sulfur solute at the Σ9 (114)[1-10] coincidence-site-lattice symmetric tilt boundary in bcc tungsten, W-site substitution at the loosest site, GB area per solute 0.85 nm² by DFT-r2SCAN (remark: this method missed its lab check; the solute relaxes over 1 Å off that site) -> segregation energy ΔE_seg from a bulk W substitutional site (negative if bound) -2.28 eV